| Formula | Symmetry | System | Functional | Remark | Result | experiment |
|---|---|---|---|---|---|---|
| AgAlO2 | P63/mmc | +1.2% biaxial strain in the (11-20) plane | HSE06 | - | (11-20) out-of-plane strain -0.567 % | - |
| AgBiS | No. 1 | at 2 GPa | BEEF-vdW | - | atomic volume 26.2 A^3/atom | - |
| LaTaP2 | No. 166 | - | PBEsol | - | calculated density 7.968 g/cm3; mean NN distance 2.638 angstrom; unit cell dimension a 3.793 angstrom; lattice constant c 19.16 angstrom; mean Ta-site bond distance (CN = 6) 2.558 angstrom | - |
| Nb3FeCu | Fmmm | - | SCAN+rVV10 | - | theoretical energy band gap 0.00 eV | - |
| Pd4AgAu2 | No. 12 | - | EAM (force field) | - | B_0 171 GPa | - |
| Pb3CdSSe3 | Imm2 | -1% uniaxial strain along [100] | rVV10 | - | hole conductivity effective mass (directional harmonic mean) 0.232 mₑ; strain energy per atom 0.517 meV atom⁻¹; uniaxial tensile stress (negative in compression) -0.584 GPa | - |
| delta1-molybdenum mononitride | - | - | WC | - | theoretical energy band gap 0.00 eV | MoN (phase not stated): band gap 0 eV (a metal, no gap) |
| Al3Mo2Cu | No. 123 | on the lattice of Ti3Mo2Cu | PBEsol | doubtful | c11 38.29 GPa; c12 105.0 GPa; c13 170.4 GPa | - |